Relaxed structures from a DFT study of N2O adsorbed on Ru(0001) precovered with 1.9 chd per nm²

They can include metastable forms and reference structures, such as a clean host or a free molecule. Learned potentials proposed many of the starting structures, and made any amorphous part.

A slab (C18H24N2ORu100), relaxed in rev-vdW-DF2 with the first 50 atoms held:
145
Lattice="13.5531 0 0 -6.7765 11.7373 0 0 0 22.5" pbc="T T F"
Ru 0 1.565 6
Ru 2.711 1.565 6
Ru 5.421 1.565 6
Ru 8.132 1.565 6
Ru 10.842 1.565 6
Ru -1.355 3.912 6
Ru 1.355 3.912 6
Ru 4.066 3.912 6
Ru 6.777 3.912 6
Ru 9.487 3.912 6
Ru -2.711 6.26 6
Ru 0 6.26 6
Ru 2.711 6.26 6
Ru 5.421 6.26 6
Ru 8.132 6.26 6
Ru -4.066 8.607 6
Ru -1.355 8.607 6
Ru 1.355 8.607 6
Ru 4.066 8.607 6
Ru 6.776 8.607 6
Ru -5.421 10.955 6
Ru -2.711 10.955 6
Ru 0 10.955 6
Ru 2.711 10.955 6
Ru 5.421 10.955 6
Ru 1.355 0.782 8.138
Ru 4.066 0.782 8.138
Ru 6.777 0.782 8.138
Ru 9.487 0.782 8.138
Ru 12.198 0.782 8.138
Ru 0 3.13 8.138
Ru 2.711 3.13 8.138
Ru 5.421 3.13 8.138
Ru 8.132 3.13 8.138
Ru 10.843 3.13 8.138
Ru -1.355 5.477 8.138
Ru 1.355 5.477 8.138
Ru 4.066 5.477 8.138
Ru 6.777 5.477 8.138
Ru 9.487 5.477 8.138
Ru -2.711 7.825 8.138
Ru 0 7.825 8.138
Ru 2.711 7.825 8.138
Ru 5.421 7.825 8.138
Ru 8.132 7.825 8.138
Ru -4.066 10.172 8.138
Ru -1.355 10.172 8.138
Ru 1.355 10.172 8.138
Ru 4.066 10.172 8.138
Ru 6.777 10.172 8.138
Ru 8.128 1.552 10.233
Ru -0.005 1.554 10.291
Ru 2.698 1.571 10.288
Ru 5.422 1.572 10.294
Ru 10.83 1.555 10.313
Ru -1.355 3.91 10.253
Ru 1.358 3.912 10.287
Ru 4.067 3.918 10.293
Ru 6.766 3.924 10.263
Ru 9.5 3.92 10.275
Ru -2.712 6.269 10.254
Ru -0.003 6.262 10.271
Ru 2.715 6.256 10.268
Ru 5.422 6.265 10.255
Ru 8.137 6.261 10.275
Ru -4.064 8.617 10.251
Ru -1.367 8.607 10.265
Ru 1.373 8.6 10.288
Ru 4.051 8.611 10.293
Ru 6.781 8.615 10.287
Ru 0.003 10.944 10.261
Ru -5.43 10.96 10.256
Ru -2.721 10.96 10.252
Ru 2.719 10.973 10.273
Ru 5.421 10.957 10.266
Ru 4.069 0.764 12.328
Ru 2.739 3.106 12.331
Ru 10.844 3.14 12.311
Ru 0.034 3.159 12.332
Ru 8.127 3.17 12.313
Ru -1.369 5.506 12.349
Ru 1.339 5.493 12.343
Ru 6.77 5.503 12.306
Ru 5.439 7.849 12.328
Ru 8.14 7.841 12.325
Ru -0.021 7.891 12.307
Ru 1.354 10.148 12.323
Ru -4.015 10.166 12.309
Ru -1.348 10.201 12.322
Ru 4.029 10.213 12.327
Ru 6.802 10.182 12.339
Ru 6.686 0.71 12.366
Ru 1.37 0.768 12.448
Ru 9.449 0.776 12.434
Ru 5.454 3.101 12.42
Ru 4.1 5.454 12.449
Ru 9.469 5.495 12.385
Ru -2.665 7.852 12.372
Ru 12.162 0.841 12.479
Ru 2.69 7.838 12.452
N 7.931 1.587 13.65
H -0.061 3.401 14.244
H 5.676 7.97 14.233
N 7.604 2.728 14.342
C 2.347 6.467 14.335
O 6.232 2.927 14.364
C -1.805 5.919 14.431
C -2.059 7.391 14.427
H 8.438 7.718 14.388
C -6.42 11.508 14.37
C 12.522 0.183 14.533
C 10.547 5.102 14.466
C 3.409 5.472 14.501
C 4.776 5.897 14.55
H 1.301 6.105 14.475
H 7.356 10.426 14.508
C 1.422 0.713 14.624
C 12.2 1.573 14.598
C 9.235 5.664 14.57
C 2.619 7.856 14.629
H 10.65 4.028 14.684
H -1.135 7.95 14.677
H 2.385 0.274 14.911
H 3.137 4.473 14.854
H 8.456 4.949 14.854
H 5.491 5.136 14.88
H 1.757 8.463 14.928
H 5.015 11.172 14.852
H 11.189 1.802 14.95
C -0.283 2.57 15.004
H -0.951 5.54 15.014
C 5.087 7.323 14.976
C 9.055 7.076 15.094
C 1.038 1.931 15.436
H 1.848 2.678 15.411
C -3.183 7.8 15.387
C 3.868 8.12 15.442
H -3.33 8.892 15.373
H 4.099 9.198 15.448
H -0.681 3.198 15.823
H 5.842 7.281 15.784
H 8.424 7.044 16.003
H -2.862 7.528 16.415
H 0.936 1.612 16.494
H 3.653 7.839 16.493

A slab (C18H24N2ORu100), relaxed in rev-vdW-DF2 with the first 50 atoms held:
145
Lattice="13.5531 0 0 -6.7765 11.7373 0 0 0 22.5" pbc="T T F"
Ru 0 1.565 6
Ru 2.711 1.565 6
Ru 5.421 1.565 6
Ru 8.132 1.565 6
Ru 10.842 1.565 6
Ru -1.355 3.912 6
Ru 1.355 3.912 6
Ru 4.066 3.912 6
Ru 6.777 3.912 6
Ru 9.487 3.912 6
Ru -2.711 6.26 6
Ru 0 6.26 6
Ru 2.711 6.26 6
Ru 5.421 6.26 6
Ru 8.132 6.26 6
Ru -4.066 8.607 6
Ru -1.355 8.607 6
Ru 1.355 8.607 6
Ru 4.066 8.607 6
Ru 6.776 8.607 6
Ru -5.421 10.955 6
Ru -2.711 10.955 6
Ru 0 10.955 6
Ru 2.711 10.955 6
Ru 5.421 10.955 6
Ru 1.355 0.782 8.138
Ru 4.066 0.782 8.138
Ru 6.777 0.782 8.138
Ru 9.487 0.782 8.138
Ru 12.198 0.782 8.138
Ru 0 3.13 8.138
Ru 2.711 3.13 8.138
Ru 5.421 3.13 8.138
Ru 8.132 3.13 8.138
Ru 10.843 3.13 8.138
Ru -1.355 5.477 8.138
Ru 1.355 5.477 8.138
Ru 4.066 5.477 8.138
Ru 6.777 5.477 8.138
Ru 9.487 5.477 8.138
Ru -2.711 7.825 8.138
Ru 0 7.825 8.138
Ru 2.711 7.825 8.138
Ru 5.421 7.825 8.138
Ru 8.132 7.825 8.138
Ru -4.066 10.172 8.138
Ru -1.355 10.172 8.138
Ru 1.355 10.172 8.138
Ru 4.066 10.172 8.138
Ru 6.777 10.172 8.138
Ru 8.135 1.571 10.237
Ru 0.004 1.574 10.255
Ru 2.698 1.57 10.274
Ru 5.417 1.582 10.261
Ru 10.861 1.571 10.267
Ru -1.349 3.916 10.277
Ru 1.363 3.912 10.264
Ru 4.064 3.909 10.275
Ru 6.8 3.91 10.295
Ru 9.483 3.902 10.297
Ru -2.716 6.26 10.283
Ru 0.009 6.263 10.284
Ru 2.715 6.273 10.274
Ru 5.438 6.262 10.258
Ru 8.138 6.261 10.253
Ru -4.069 8.603 10.264
Ru -1.36 8.593 10.288
Ru 1.364 8.605 10.289
Ru 4.077 8.604 10.26
Ru 6.766 8.6 10.286
Ru -2.712 10.945 10.261
Ru -0.008 10.948 10.267
Ru 2.707 10.947 10.283
Ru -5.421 10.963 10.279
Ru 5.435 10.959 10.263
Ru 4.07 0.747 12.32
Ru 9.586 0.746 12.346
Ru 6.733 0.765 12.321
Ru 12.17 0.76 12.319
Ru -0.004 3.111 12.345
Ru 10.894 3.116 12.314
Ru 5.422 3.171 12.317
Ru 6.793 5.44 12.318
Ru -1.3 5.481 12.337
Ru 1.361 5.496 12.315
Ru 4.088 5.493 12.316
Ru 0.014 7.831 12.331
Ru 8.156 7.852 12.341
Ru -1.379 10.148 12.313
Ru -4.064 10.175 12.31
Ru 4.066 10.213 12.338
Ru 6.807 10.166 12.319
Ru 1.337 0.766 12.421
Ru 2.779 3.115 12.446
Ru 8.104 3.106 12.425
Ru -2.709 7.84 12.438
Ru 2.692 7.86 12.437
Ru 1.291 10.226 12.392
Ru 9.533 5.4 12.464
Ru 5.482 7.797 12.478
N 8.224 1.401 13.649
H 4.386 0.461 14.14
H -1.053 5.3 14.227
N 7.417 0.53 14.339
H 4.037 5.368 14.254
C 3.692 8.941 14.299
O 1.187 10.987 14.347
C 1.115 2.18 14.366
C -4.101 7.345 14.37
H 3.462 10.027 14.435
H 0.092 2.598 14.516
C 3.566 2.581 14.514
C 2.229 3.1 14.53
C 9.178 5.926 14.536
H 8.597 8.046 14.51
C 5.079 8.525 14.496
C 1.303 0.766 14.592
C 10.269 5.001 14.562
C 5.393 7.135 14.608
C -2.77 7.859 14.612
C 2.617 8.021 14.61
H 4.357 3.262 14.846
H 5.796 9.282 14.83
H 0.404 0.22 14.9
C 3.806 1.132 14.887
H 10.023 3.985 14.888
H 2.016 4.107 14.895
H 8.182 5.612 14.861
H 1.673 8.497 14.899
H -2.721 8.913 14.91
C -1.907 5.491 14.972
C 4.304 6.16 15.028
H 6.388 6.902 14.999
H -4.051 11.033 15.286
C 2.556 0.384 15.352
C -1.855 6.955 15.411
H -0.816 7.325 15.364
H 2.183 6.106 15.504
C 3.006 6.838 15.468
H 4.59 1.108 15.667
H -1.541 4.838 15.788
H 4.695 5.518 15.838
H 2.394 0.618 16.425
H -2.167 7.01 16.474
H 3.144 7.203 16.507

A slab (C18H24N2ORu100), relaxed in rev-vdW-DF2 with the first 50 atoms held:
145
Lattice="13.5531 0 0 -6.7765 11.7373 0 0 0 22.5" pbc="T T F"
Ru 0 1.565 6
Ru 2.711 1.565 6
Ru 5.421 1.565 6
Ru 8.132 1.565 6
Ru 10.842 1.565 6
Ru -1.355 3.912 6
Ru 1.355 3.912 6
Ru 4.066 3.912 6
Ru 6.777 3.912 6
Ru 9.487 3.912 6
Ru -2.711 6.26 6
Ru 0 6.26 6
Ru 2.711 6.26 6
Ru 5.421 6.26 6
Ru 8.132 6.26 6
Ru -4.066 8.607 6
Ru -1.355 8.607 6
Ru 1.355 8.607 6
Ru 4.066 8.607 6
Ru 6.776 8.607 6
Ru -5.421 10.955 6
Ru -2.711 10.955 6
Ru 0 10.955 6
Ru 2.711 10.955 6
Ru 5.421 10.955 6
Ru 1.355 0.782 8.138
Ru 4.066 0.782 8.138
Ru 6.777 0.782 8.138
Ru 9.487 0.782 8.138
Ru 12.198 0.782 8.138
Ru 0 3.13 8.138
Ru 2.711 3.13 8.138
Ru 5.421 3.13 8.138
Ru 8.132 3.13 8.138
Ru 10.843 3.13 8.138
Ru -1.355 5.477 8.138
Ru 1.355 5.477 8.138
Ru 4.066 5.477 8.138
Ru 6.777 5.477 8.138
Ru 9.487 5.477 8.138
Ru -2.711 7.825 8.138
Ru 0 7.825 8.138
Ru 2.711 7.825 8.138
Ru 5.421 7.825 8.138
Ru 8.132 7.825 8.138
Ru -4.066 10.172 8.138
Ru -1.355 10.172 8.138
Ru 1.355 10.172 8.138
Ru 4.066 10.172 8.138
Ru 6.777 10.172 8.138
Ru 8.128 1.553 10.234
Ru 10.83 1.55 10.303
Ru -0.008 1.556 10.27
Ru 2.71 1.576 10.274
Ru 5.423 1.569 10.292
Ru -1.343 3.902 10.26
Ru 1.357 3.914 10.267
Ru 4.072 3.922 10.302
Ru 6.768 3.919 10.264
Ru 9.493 3.923 10.273
Ru -2.715 6.269 10.256
Ru -0.003 6.257 10.275
Ru 2.715 6.256 10.274
Ru 5.423 6.263 10.253
Ru 8.135 6.262 10.276
Ru -4.066 8.616 10.261
Ru -1.367 8.607 10.265
Ru 1.372 8.598 10.291
Ru 4.051 8.604 10.29
Ru 6.781 8.617 10.295
Ru 0.003 10.942 10.265
Ru -5.421 10.965 10.275
Ru -2.721 10.954 10.255
Ru 2.717 10.964 10.281
Ru 5.409 10.953 10.263
Ru 4.085 0.757 12.323
Ru 2.747 3.1 12.324
Ru 10.836 3.136 12.31
Ru 8.128 3.17 12.315
Ru 1.329 5.482 12.347
Ru 6.768 5.5 12.309
Ru 5.437 7.839 12.332
Ru 8.141 7.842 12.333
Ru -0.022 7.885 12.309
Ru 1.351 10.143 12.327
Ru -4.035 10.168 12.321
Ru -1.351 10.194 12.322
Ru 4.037 10.219 12.335
Ru 6.782 10.183 12.335
Ru 6.689 0.709 12.366
Ru 1.383 0.762 12.403
Ru 9.468 0.775 12.44
Ru 12.145 0.807 12.391
Ru -0.003 3.107 12.368
Ru 5.454 3.094 12.421
Ru -1.369 5.501 12.35
Ru 9.464 5.497 12.385
Ru -2.659 7.843 12.373
Ru 2.684 7.831 12.448
Ru 4.095 5.452 12.451
N 7.939 1.583 13.649
H 5.682 8.014 14.216
N 7.609 2.72 14.343
C 2.37 6.445 14.343
O 6.237 2.918 14.365
C -1.786 5.92 14.434
C -2.046 7.391 14.429
H 8.449 7.712 14.392
H 6.814 10.452 14.368
C 12.286 1.487 14.466
C 1.177 1.876 14.491
C -0.145 2.474 14.451
C 10.572 5.099 14.472
C 3.448 5.469 14.508
C 4.808 5.922 14.538
H 1.329 6.065 14.477
C 1.384 0.462 14.583
C 9.256 5.658 14.568
C 2.617 7.838 14.63
H 11.33 1.966 14.735
H 2.034 2.529 14.712
H 10.682 4.029 14.702
H -1.124 7.954 14.677
H 2.397 0.161 14.87
H 3.199 4.473 14.883
H 8.482 4.939 14.857
H 5.54 5.174 14.866
H 1.746 8.434 14.924
H -0.262 3.414 15.011
H -0.925 5.54 15.004
C 5.098 7.354 14.956
C 9.069 7.069 15.095
C -6.5 11.298 15.093
C 12.541 0.312 15.414
C -3.171 7.798 15.388
C 3.87 8.137 15.423
H -3.323 8.889 15.373
H 4.082 9.219 15.403
H 4.903 11.364 15.415
H 5.856 7.326 15.761
H 8.439 7.032 16.004
H -6.138 10.741 15.979
H 12.631 0.723 16.442
H -2.85 7.527 16.416
H 3.673 7.872 16.482

A slab (C18H24N2ORu100), relaxed in rev-vdW-DF2 with the first 50 atoms held:
145
Lattice="13.5531 0 0 -6.7765 11.7373 0 0 0 22.5" pbc="T T F"
Ru 0 1.565 6
Ru 2.711 1.565 6
Ru 5.421 1.565 6
Ru 8.132 1.565 6
Ru 10.842 1.565 6
Ru -1.355 3.912 6
Ru 1.355 3.912 6
Ru 4.066 3.912 6
Ru 6.777 3.912 6
Ru 9.487 3.912 6
Ru -2.711 6.26 6
Ru 0 6.26 6
Ru 2.711 6.26 6
Ru 5.421 6.26 6
Ru 8.132 6.26 6
Ru -4.066 8.607 6
Ru -1.355 8.607 6
Ru 1.355 8.607 6
Ru 4.066 8.607 6
Ru 6.776 8.607 6
Ru -5.421 10.955 6
Ru -2.711 10.955 6
Ru 0 10.955 6
Ru 2.711 10.955 6
Ru 5.421 10.955 6
Ru 1.355 0.782 8.138
Ru 4.066 0.782 8.138
Ru 6.777 0.782 8.138
Ru 9.487 0.782 8.138
Ru 12.198 0.782 8.138
Ru 0 3.13 8.138
Ru 2.711 3.13 8.138
Ru 5.421 3.13 8.138
Ru 8.132 3.13 8.138
Ru 10.843 3.13 8.138
Ru -1.355 5.477 8.138
Ru 1.355 5.477 8.138
Ru 4.066 5.477 8.138
Ru 6.777 5.477 8.138
Ru 9.487 5.477 8.138
Ru -2.711 7.825 8.138
Ru 0 7.825 8.138
Ru 2.711 7.825 8.138
Ru 5.421 7.825 8.138
Ru 8.132 7.825 8.138
Ru -4.066 10.172 8.138
Ru -1.355 10.172 8.138
Ru 1.355 10.172 8.138
Ru 4.066 10.172 8.138
Ru 6.777 10.172 8.138
Ru 8.119 1.559 10.245
Ru 8.132 6.261 10.238
Ru -0.005 1.558 10.26
Ru 2.702 1.571 10.252
Ru 5.411 1.573 10.277
Ru 10.827 1.561 10.294
Ru -1.337 3.91 10.284
Ru 1.342 3.898 10.284
Ru 4.076 3.923 10.283
Ru 6.767 3.909 10.282
Ru 9.491 3.924 10.27
Ru -2.714 6.268 10.276
Ru 0.005 6.268 10.262
Ru 2.708 6.256 10.268
Ru 5.414 6.28 10.276
Ru -4.073 8.603 10.279
Ru -1.353 8.594 10.263
Ru 1.358 8.591 10.254
Ru 4.066 8.609 10.286
Ru 6.782 8.618 10.259
Ru -2.707 10.946 10.273
Ru -0.014 10.928 10.269
Ru -5.428 10.967 10.281
Ru 2.71 10.972 10.295
Ru 5.412 10.957 10.286
Ru 6.683 0.725 12.33
Ru 4.062 0.768 12.312
Ru 12.149 0.784 12.346
Ru 2.735 3.138 12.335
Ru 8.139 3.17 12.344
Ru 10.823 3.187 12.313
Ru -1.37 5.466 12.315
Ru 1.378 5.477 12.313
Ru 4.05 5.487 12.32
Ru 6.779 5.492 12.312
Ru 9.524 5.485 12.313
Ru -2.732 7.819 12.347
Ru 2.71 7.795 12.319
Ru 1.378 10.129 12.318
Ru -4.082 10.191 12.295
Ru 4.029 10.224 12.325
Ru 6.75 10.176 12.33
Ru 9.494 0.798 12.43
Ru -0.038 3.147 12.445
Ru 5.462 3.113 12.417
Ru -1.397 10.169 12.445
Ru 1.371 0.753 12.476
Ru 0.046 7.781 12.492
Ru 8.153 7.819 12.457
Ru 5.377 7.873 12.452
N 7.929 1.542 13.646
H 6.743 5.078 14.129
H 3.11 3.375 14.158
H 1.588 10.327 14.219
C -0.323 1.935 14.396
N 7.563 2.647 14.362
O 6.175 2.795 14.37
C 6.268 8.734 14.387
C -1.727 8.812 14.35
C 0.731 0.93 14.538
C 2.102 1.34 14.541
C 8.018 6.954 14.54
C -0.665 7.824 14.537
C 7.673 8.342 14.522
H -2.769 8.446 14.49
H 12.192 1.594 14.574
C -0.019 3.328 14.613
C 5.225 7.761 14.617
C 0.695 8.262 14.591
H 6.023 9.796 14.573
C -1.463 10.206 14.622
H 2.819 0.597 14.905
C 2.458 2.771 14.901
H -0.864 3.956 14.92
C 6.963 5.919 14.883
H 9.022 6.709 14.902
H -0.948 6.831 14.899
H 1.421 7.525 14.947
H 4.257 8.17 14.931
H -5.182 9.085 14.922
H -2.331 10.807 14.916
C 1.002 9.7 14.979
H -6.323 11.696 14.955
H 1.535 4.704 15.221
C 1.274 3.636 15.339
H 4.842 5.727 15.251
C 5.626 6.498 15.346
C -0.218 10.502 15.429
H 0.007 11.579 15.409
H 3.222 2.736 15.701
H 7.379 5.244 15.653
H 1.763 9.688 15.781
H 1.101 3.469 16.422
H 5.705 6.738 16.427
H -0.432 10.238 16.486

A slab (C18H24N2ORu100), relaxed in rev-vdW-DF2 with the first 50 atoms held:
145
Lattice="13.5531 0 0 -6.7765 11.7373 0 0 0 22.5" pbc="T T F"
Ru 0 1.565 6
Ru 2.711 1.565 6
Ru 5.421 1.565 6
Ru 8.132 1.565 6
Ru 10.842 1.565 6
Ru -1.355 3.912 6
Ru 1.355 3.912 6
Ru 4.066 3.912 6
Ru 6.777 3.912 6
Ru 9.487 3.912 6
Ru -2.711 6.26 6
Ru 0 6.26 6
Ru 2.711 6.26 6
Ru 5.421 6.26 6
Ru 8.132 6.26 6
Ru -4.066 8.607 6
Ru -1.355 8.607 6
Ru 1.355 8.607 6
Ru 4.066 8.607 6
Ru 6.776 8.607 6
Ru -5.421 10.955 6
Ru -2.711 10.955 6
Ru 0 10.955 6
Ru 2.711 10.955 6
Ru 5.421 10.955 6
Ru 1.355 0.782 8.138
Ru 4.066 0.782 8.138
Ru 6.777 0.782 8.138
Ru 9.487 0.782 8.138
Ru 12.198 0.782 8.138
Ru 0 3.13 8.138
Ru 2.711 3.13 8.138
Ru 5.421 3.13 8.138
Ru 8.132 3.13 8.138
Ru 10.843 3.13 8.138
Ru -1.355 5.477 8.138
Ru 1.355 5.477 8.138
Ru 4.066 5.477 8.138
Ru 6.777 5.477 8.138
Ru 9.487 5.477 8.138
Ru -2.711 7.825 8.138
Ru 0 7.825 8.138
Ru 2.711 7.825 8.138
Ru 5.421 7.825 8.138
Ru 8.132 7.825 8.138
Ru -4.066 10.172 8.138
Ru -1.355 10.172 8.138
Ru 1.355 10.172 8.138
Ru 4.066 10.172 8.138
Ru 6.777 10.172 8.138
Ru 0.006 1.572 10.252
Ru 2.716 1.573 10.265
Ru 5.418 1.559 10.258
Ru 8.129 1.567 10.253
Ru 10.844 1.57 10.273
Ru -1.36 3.917 10.275
Ru 1.357 3.92 10.279
Ru 4.066 3.901 10.282
Ru 6.769 3.907 10.283
Ru 9.487 3.91 10.28
Ru -2.709 6.267 10.261
Ru -0.001 6.269 10.287
Ru 2.701 6.267 10.27
Ru 5.427 6.261 10.28
Ru 8.13 6.267 10.283
Ru -4.082 8.597 10.29
Ru -1.363 8.603 10.254
Ru 1.357 8.596 10.263
Ru 4.067 8.609 10.274
Ru 6.771 8.617 10.26
Ru 0.021 10.944 10.279
Ru -5.423 10.964 10.252
Ru -2.708 10.96 10.285
Ru 2.705 10.952 10.282
Ru 5.433 10.956 10.27
Ru 1.333 0.802 12.307
Ru 4.082 0.791 12.337
Ru 6.827 0.782 12.309
Ru 9.506 0.804 12.329
Ru 12.19 0.812 12.319
Ru -0.036 3.126 12.329
Ru 8.157 3.124 12.332
Ru 10.843 3.131 12.344
Ru 6.807 5.432 12.317
Ru -1.375 5.453 12.333
Ru 1.314 5.457 12.317
Ru 4.08 5.503 12.324
Ru 9.499 5.454 12.333
Ru -2.71 7.794 12.321
Ru 2.763 7.839 12.348
Ru 5.419 7.807 12.342
Ru -4.06 10.199 12.318
Ru -1.361 10.181 12.316
Ru 4.095 10.231 12.304
Ru 5.448 3.109 12.435
Ru 8.124 7.785 12.446
Ru 1.406 10.183 12.441
Ru 2.68 3.188 12.469
Ru -0.043 7.802 12.48
Ru 6.778 10.236 12.484
H 4.044 5.781 14.225
H -3.868 10.319 14.237
H -1.509 10.335 14.245
C 6.772 8.143 14.34
C 1.782 8.816 14.326
C 4.352 2.131 14.376
H 4.541 1.044 14.522
C 2.98 2.584 14.537
H 5.95 7.408 14.492
C 0.718 7.831 14.514
H 2.829 8.445 14.454
C 6.422 9.553 14.516
C 5.45 3.043 14.607
C 2.702 3.988 14.575
C 8.12 7.699 14.619
C -0.639 8.273 14.596
C 1.536 10.212 14.612
C 7.46 10.535 14.592
H 2.224 1.862 14.861
H 6.398 2.574 14.899
H 1.698 4.258 14.916
H 8.227 6.648 14.91
H 0.994 6.833 14.866
H 5.415 9.793 14.871
H 2.412 10.808 14.894
C 3.803 4.951 14.981
H -1.359 7.532 14.958
C -0.931 9.708 15.006
C -4.692 10.11 15.001
H -6.396 11.521 14.957
C 5.108 4.28 15.412
H 5.94 5.004 15.37
H -3.535 8.322 15.428
C -4.587 8.648 15.44
C 0.301 10.508 15.434
H 0.078 11.588 15.408
H 3.42 5.59 15.8
H -1.67 9.694 15.829
H -4.347 10.775 15.816
N -0.418 2.72 15.856
O 11.393 1.19 16.029
N 12.283 1.976 15.96
H 5.004 3.977 16.474
H -4.927 8.581 16.494
H 0.526 10.257 16.491

A slab (C18H24N2ORu100), relaxed in rev-vdW-DF2 with the first 50 atoms held:
145
Lattice="13.5531 0 0 -6.7765 11.7373 0 0 0 27.5" pbc="T T F"
Ru 0 1.565 6
Ru 2.711 1.565 6
Ru 5.421 1.565 6
Ru 8.132 1.565 6
Ru 10.842 1.565 6
Ru -1.355 3.912 6
Ru 1.355 3.912 6
Ru 4.066 3.912 6
Ru 6.777 3.912 6
Ru 9.487 3.912 6
Ru -2.711 6.26 6
Ru 0 6.26 6
Ru 2.711 6.26 6
Ru 5.421 6.26 6
Ru 8.132 6.26 6
Ru -4.066 8.607 6
Ru -1.355 8.607 6
Ru 1.355 8.607 6
Ru 4.066 8.607 6
Ru 6.776 8.607 6
Ru -5.421 10.955 6
Ru -2.711 10.955 6
Ru 0 10.955 6
Ru 2.711 10.955 6
Ru 5.421 10.955 6
Ru 1.355 0.782 8.138
Ru 4.066 0.782 8.138
Ru 6.777 0.782 8.138
Ru 9.487 0.782 8.138
Ru 12.198 0.782 8.138
Ru 0 3.13 8.138
Ru 2.711 3.13 8.138
Ru 5.421 3.13 8.138
Ru 8.132 3.13 8.138
Ru 10.843 3.13 8.138
Ru -1.355 5.477 8.138
Ru 1.355 5.477 8.138
Ru 4.066 5.477 8.138
Ru 6.777 5.477 8.138
Ru 9.487 5.477 8.138
Ru -2.711 7.825 8.138
Ru 0 7.825 8.138
Ru 2.711 7.825 8.138
Ru 5.421 7.825 8.138
Ru 8.132 7.825 8.138
Ru -4.066 10.172 8.138
Ru -1.355 10.172 8.138
Ru 1.355 10.172 8.138
Ru 4.066 10.172 8.138
Ru 6.777 10.172 8.138
Ru -0.01 1.572 10.27
Ru 2.717 1.566 10.279
Ru 5.419 1.572 10.284
Ru 8.133 1.572 10.262
Ru 10.84 1.574 10.287
Ru -1.353 3.901 10.263
Ru 1.355 3.913 10.274
Ru 4.06 3.922 10.26
Ru 6.76 3.901 10.29
Ru 9.479 3.908 10.254
Ru -2.69 6.248 10.278
Ru -0.006 6.257 10.283
Ru 2.722 6.262 10.271
Ru 5.419 6.268 10.252
Ru 8.134 6.266 10.284
Ru -4.069 8.602 10.259
Ru -1.359 8.61 10.253
Ru 1.357 8.612 10.276
Ru 4.072 8.614 10.252
Ru 6.782 8.616 10.265
Ru -5.42 10.944 10.282
Ru -2.718 10.949 10.283
Ru 0 10.952 10.282
Ru 2.706 10.959 10.275
Ru 5.424 10.962 10.277
Ru 4.095 0.737 12.318
Ru 1.369 0.81 12.323
Ru 6.787 0.758 12.334
Ru 9.469 0.759 12.334
Ru 12.156 0.764 12.316
Ru 0.049 3.146 12.344
Ru 2.709 3.115 12.339
Ru 8.131 3.1 12.321
Ru 1.385 5.535 12.304
Ru 6.782 5.504 12.318
Ru 9.481 5.484 12.316
Ru -2.66 7.824 12.309
Ru 0.02 7.846 12.33
Ru 5.399 7.847 12.307
Ru 8.15 7.836 12.335
Ru 2.704 7.856 12.324
Ru -1.33 10.167 12.333
Ru 1.359 10.173 12.348
Ru 4.032 10.169 12.327
Ru -1.304 5.489 12.448
Ru -4.04 10.152 12.442
Ru 5.413 3.089 12.451
Ru 10.801 3.11 12.479
Ru 4.067 5.538 12.48
Ru 6.748 10.231 12.468
H 1.311 1.081 14.224
H 6.97 5.638 14.23
H 9.306 5.617 14.242
C 4.074 3.433 14.346
C -0.922 4.158 14.337
C -5.103 9.175 14.379
H 3.258 2.695 14.505
C 11.579 3.156 14.512
H 0.126 3.805 14.476
C 3.716 4.842 14.514
H 8.652 8.092 14.529
C 7.069 9.611 14.531
C 5.427 3.002 14.624
C 10.214 3.574 14.598
C -1.197 5.549 14.618
C 4.744 5.834 14.593
C -4.02 10.103 14.616
C 6.772 11.01 14.578
H 5.547 1.952 14.914
H 11.87 2.162 14.862
H 2.707 5.076 14.866
H -0.334 6.162 14.901
H 6.326 8.875 14.851
H -3.066 9.65 14.91
H 5.764 11.268 14.919
C 1.082 0.252 14.984
H 9.509 2.822 14.963
C 9.896 5.004 15.005
C 6.149 5.42 14.996
H 4.429 6.816 14.957
H 3.217 0.334 15.373
H 7.323 3.641 15.422
C 6.269 3.96 15.438
C -2.441 5.827 15.433
H -2.684 6.903 15.401
C -4.381 11.336 15.417
H 0.691 0.888 15.801
H 9.158 4.978 15.828
H 6.492 6.089 15.809
H 5.937 3.891 16.495
H -2.214 5.586 16.492
H -4.477 11.034 16.48
O 6.647 1.343 17.882
N 5.784 0.532 17.991
N -1.822 11.5 18.093
